When MgScPt (space group Cmcm) (-1.5% biaxial strain in the (001) plane) is calculated with HSE06 hybrid DFT, the calculated band gap is 0.00 eV.